Computed values

dissociative electron capture by SnH yielding Sn⁻ + H in the gas phase | PBE0-D3(BJ)//ωB97X-D3(BJ) (remark: not checked against measurements) | thermodynamic energy threshold E_thr at 0 K 1.22 eV
dissociative (e,2e) reaction of gas-phase TaF4(NH2) leading to neutral TaF3(NH2) and the F⁺ ion | r2SCAN-D4//ωB97X-D3(BJ) (remark: not checked against measurements) | thermodynamic energy threshold E_thr at 0 K 23.86 eV
gas-phase dissociative electron attachment e⁻ + SeH(NMe2) → SeH⁻ + NMe2 | r2SCAN-D4//ωB97X-D3(BJ) (remark: not checked against measurements) | thermodynamic energy threshold E_thr at 0 K -0.30 eV
the gas-phase dissociative ionization e⁻ + MoCl(NMe2) → Mo(NMe2) + Cl⁺ + 2 e⁻ | B2GP-PLYP-D3(BJ)//ωB97X-D3(BJ) (remark: not checked against measurements) | thermodynamic energy threshold E_thr at 0 K 17.54 eV
gas-phase ion-pair formation e⁻ + Ir(acac)(cod) → Ir(acac)⁻ + cod⁺ + e⁻, acac: acetylacetonato, cod: 1,5-cyclooctadiene | PBE0-D3(BJ)//ωB97X-D3(BJ) (remark: not checked against measurements; a ground state's spin is unsure) | thermodynamic energy threshold E_thr at 0 K 12.88 eV
the gas-phase ion-pair formation e⁻ + Si(iBu)F3 → SiF3⁻ + iBu⁺ (rearranged) + e⁻ | ωB97M-V//ωB97X-D3(BJ) (remark: not checked against measurements) | thermodynamic energy threshold E_thr at 0 K 8.10 eV
gas-phase ion-pair formation e⁻ + PGMEA → CH3OCH2CHCH3⁺ (rearranged) + OAc⁻ + e⁻, parent molecule: 1-methoxy-2-propyl acetate | PBE0-D3(BJ)//ωB97X-D3(BJ) (remark: not checked against measurements) | thermodynamic energy threshold E_thr at 0 K 6.57 eV
dissociative (e,2e) reaction of gas-phase SF3 leading to neutral SF2 and the F⁺ ion | CCSD(T)//ωB97X-D3(BJ) (remark: not checked against measurements) | thermodynamic energy threshold E_thr at 0 K 19.66 eV
SF5⁺ + Cl + 2e⁻ channel in electron ionization of gaseous SF5Cl | r2SCAN-D4//ωB97X-D3(BJ) (remark: not checked against measurements) | thermodynamic energy threshold E_thr at 0 K 12.17 eV
the gas-phase dissociative ionization e⁻ + Ru(CO)2(PMe3) → Ru(CO)2⁺ + PMe3 + 2 e⁻ | r2SCAN-D4//ωB97X-D3(BJ) (remark: not checked against measurements) | thermodynamic energy threshold E_thr at 0 K 9.58 eV
gas-phase ion-pair formation e⁻ + PMe2(NCO) → PMe(NCO)⁺ + CH3⁻ + e⁻ | B2GP-PLYP-D3(BJ)//ωB97X-D3(BJ) (remark: not checked against measurements) | thermodynamic energy threshold E_thr at 0 K 10.85 eV
the gas-phase dissociative ionization e⁻ + BH2(OtBu) → BH(OtBu) + H⁺ + 2 e⁻ | ωB97M-V//ωB97X-D3(BJ) (remark: not checked against measurements) | thermodynamic energy threshold E_thr at 0 K 17.88 eV
gas-phase dissociative ionization e⁻ + Mo(NtBu)Cl2 → Mo(NtBu)Cl⁺ + Cl + 2 e⁻ | B2GP-PLYP-D3(BJ)//ωB97X-D3(BJ) (remark: not checked against measurements; spin-contaminated) | thermodynamic energy threshold E_thr at 0 K 11.62 eV
CHFI⁺ + Br + 2e⁻ channel in electron ionization of gaseous CHFBrI | CCSD(T)//ωB97X-D3(BJ) | thermodynamic energy threshold E_thr at 0 K 10.78 eV
the gas-phase dissociative ionization e⁻ + SnCl(NH2)3 → SnCl(NH2)2 + NH2⁺ + 2 e⁻ | B2GP-PLYP-D3(BJ)//ωB97X-D3(BJ) (remark: not checked against measurements) | thermodynamic energy threshold E_thr at 0 K 14.12 eV
the gas-phase dissociative ionization e⁻ + HfI(NMe2) → HfI + NMe2⁺ + 2 e⁻ | CCSD(T)//ωB97X-D3(BJ) (remark: not checked against measurements; a ground state's spin is unsure; the ion is taken intact, though it has a lower isomer) | thermodynamic energy threshold E_thr at 0 K 13.19 eV